Calculated properties

r2SCAN run on PtCo3Fe(010) surface (space group P2_1/m, #11), thickness t = 3.6 Å finished: E_vac − E_F = 4.6 eV